DFT results

Crystal & Symmetry & System & Functional & Extinction coefficient at 193 nm \\
\hline
Au & Fm-3m & -1.5% biaxial strain in the (111) plane & r²SCAN & 1.313 \\
LaNa$_{3}$S$_{3}$ & R-3, no. 148 & - & PBEsol & 1.440 \\